Calculated properties

formula  system  functional  remark  result
gas-phase reaction GaF3(SMe2) → GaF3 + Me2S  -  ωB97M(2)//PBE0-D3(BJ)  this method missed its lab check  enthalpy of bond dissociation at 298 K 127.2 kJ/mol
reaction Mo(CH2CHCH2)Cp(CO)2* → Mo(CH2CHCH)Cp(CO)2* + H* on Mo(110) precovered with 1.7 (Cp) per nm²  1.75 nm² cell  harmonic transition-state theory on rev-vdW-DF2  this method missed its lab check on clean surfaces' barriers; no saddle, as the path falls straight to the products; may be too fast, as any rise to the separated fragments isn't counted  log10 of the unblocked reaction probability per gas-surface encounter at 300 °C (no blocking by the layer) 0.0
a-HfO₂ with a surface OH coverage of 6.7 per nm²  reaction O-H* + HfCp2Cl2 → O-Hf(C5H5)2Cl* + HCl (HfCp2Cl2 = dichlorobis(cyclopentadienyl)hafnium) at a full inhibitor layer of acetylacetone (enol) (bound by Hacac + OH* → C5H7O2* + H2O; 3.3 per nm²), 1.19 nm² cell  rev-vdW-DF2//r2SCAN+rVV10  not checked against measurements; from a constrained structure, not a true saddle; one patch of a glass that a learned potential made  energy of the transition state with respect to the separated reactants 3.07 eV; activation barrier from the adsorbed state 3.69 eV; change in transition-state energy on inhibition, inhibited minus uninhibited, most favourable site on each surface 3.41 eV
the gas-phase dissociative electron attachment e⁻ + AcOH → OAc⁻ + H  parent molecule: acetic acid  ωB97M-V//ωB97X-D3(BJ)  not checked against measurements  thermodynamic threshold energy at 0 K 1.44 eV
amorphous In-Ga-Zn-O (In:Ga:Zn = 4:2:3)  O atom (of a hydroxyl; neighbours Ga at 1.95 Å (which has 4 O), Zn at 2.02 Å (4 O), Zn at 2.25 Å (5 O); H at 0.979 Å; 0.98 Å from the defect) at interstitial H (charge -1; as a hydroxyl; nearest metals Ga at 2.3 Å, Zn at 2.5 Å, Zn at 2.5 Å, Zn at 2.5 Å and Ga at 2.6 Å)  LAK on r2SCAN geometries  such values missed their lab check; a learned potential made the glass; it may ionize in a larger cell; metals trap two of the electrons, and in HSE06 such forms are almost never as stable as charge +1; the sign means little, as η is near 1  nuclear quadrupole coupling constant C_Q of ¹⁷O 4.74 MHz; electric field gradient asymmetry parameter 0.97
the aqueous conversion of [Cr(C2H6O7P2)(H2O)4]⁺ (octahedral, quartet, ligand bound by 2 phosphoryl O, protonated at alcohol O and phosphoryl O ×2) to [Cr(C2H6O7P2)(H2O)5]⁺ (octahedral, quartet, ligand bound by 1 phosphoryl O, protonated at alcohol O and phosphoryl O ×2)  balanced by liquid water; ligand, in any protonation state: 1-hydroxyethane-1,1-diphosphonate  r2SCAN-D4/SMD//B3LYP-D4 with no outer waters  not checked against measurements  ΔG°(25 °C) 33.4 kJ/mol
random hcp Ru0.5Re0.5 alloy  -  r²SCAN  -  mean q_Bader(Ru) -0.16 e; mean q_Bader(Re) 0.16 e
amorphous Ga₂O₃ (a-Ga₂O₃)  O atom (bonded to 4 Ga; 2.67 Å from the defect) at an O vacancy holding one H (charge +1; as H on metal; the missing O was bonded to 3 Ga; nearest metals Ga at 1.7 Å, Ga at 2.0 Å, Ga at 2.0 Å, Ga at 2.9 Å and Ga at 3.1 Å)  HSE06 on r2SCAN geometries  such values missed their lab check; a learned potential made the glass  nuclear quadrupole coupling constant C_Q of ¹⁷O 3.77 MHz
a-InGaZnO₄ (low density, 4.75 g/cc)  O atom (neighbours Ga at 1.89 Å (which has 4 O), In at 2.10 Å (5 O), In at 2.11 Å (4 O); 3.02 Å from the defect) at an O vacancy (charge +1; the missing O was bonded to 1 In and 2 Ga; nearest metals In at 1.8 Å, Ga at 1.8 Å, Ga at 2.8 Å, Ga at 3.2 Å and Zn at 3.6 Å)  LAK on r2SCAN geometries  a learned potential made the glass; this form is never the stable one in HSE06  s-like net spin within the atom's PAW radius 0.009 electrons; spin-up minus spin-down p occupancy of the atom's PAW sphere 0.056 electrons
the reaction RuH(PF3)2* → Ru(PF3)2* + H* on Ru(0001)  -  RPBE//rev-vdW-DF2  this method puts whole depositions too far uphill; a bond is so stretched that an adsorbate may be little more than its pieces; a ligand is bound by another atom than usual  reaction energy at infinite separation of the adsorbed species -0.06 eV
CO₂ on Rh(211)  -  detailed balance with unit sticking on rev-vdW-DF2  this method missed its lab check on binding energies  common logarithm of the desorption rate coefficient k_des in s⁻¹ at 200 °C 9.3; common logarithm of the desorption rate coefficient k_des in s⁻¹ at 300 °C 10.5; common logarithm of the desorption rate coefficient k_des in s⁻¹ at 400 °C 11.4
clean W(110) surface  reaction Ru(tmm)(CO)3 → C7H5O3Ru* + H* (by C-H scission; Ru(tmm)(CO)3 = tricarbonyl(trimethylenemethane)ruthenium) at a full inhibitor layer of (dimethylamino)trimethylsilane (bound by SiMe3(NMe2) → SiC5H14N* + ½ H2; 2.0 per nm²), 1.48 nm² cell  rev-vdW-DF2//r2SCAN+rVV10  not checked against measurements  energy of the transition state with respect to the separated reactants 0.79 eV; activation barrier from the adsorbed state 1.07 eV; change in transition-state energy on inhibition, inhibited minus uninhibited, most favourable site on each surface 5.79 eV; reaction energy from the separated reactants to the adsorbed products 0.01 eV